DFT results

At the LDA level, Co3 Cu1 Zr8 (C222, No. 21) shows an average DOS within approximately ±0.4 eV of the Fermi level of 1.239 states/eV per atom.
At the SevenNet-0 (machine-learned potential) level, Cs2 F4 Mn1 (I4/mmm, No. 139) shows a bulk modulus B of 30 GPa.
At the LDA level, Br1 Cl2 Cs1 (P63/mmc, No. 194) shows a conduction-band effective mass of 1.23 m₀.
According to SevenNet-l3i5 (machine-learned potential), Al1 Cu2 Ga1 Y1 (I4mm, No. 107) (at 5 GPa) has an atomic volume of 16.5 Å3/atom.
At the rVV10 level, Mo3 Nb2 Se10 (Cm, No. 8) (-1.2% biaxial strain in the (001) plane) shows an average DOS within approximately ±0.4 eV of the Fermi level of 0.348 states/eV per atom, an elastic strain energy of 2.259 meV atom⁻¹ and a mean biaxial stress (tension positive) of -1.438 GPa.
At the GW (G₀W₀@PBEsol) level, Ga3 Sb1 Se4 Te2 (Cm, No. 8) (-0.8% uniaxial strain along [100]) shows a calculated minimum direct band gap of 1.824 eV.
At the TM level, Ca1 In9 Ir2 (P6/mmm, No. 191) shows a calculated Eg of 0.00 eV.
According to PBEsol+DMFT, S7 Sn3 Te1 V1 (P3m1, No. 156) has a highest long-lived on-site d-electron moment in the paramagnetic (PM) phase of 1.410 Bohr magnetons, a largest instantaneous d-shell moment m_inst of 2.087 Bohr magnetons and a mass enhancement m*/m of 2.393.